DFT-PBEsol gives the (11$\bar{2}$0) facet of Al$_{2}$VTi$_{3}$N$_{2}$ in P3m1 (4.4 Å thick) a density of electronic states g(E) within roughly 0.2 eV on either side of the Fermi level of 0.578 states/eV per atom.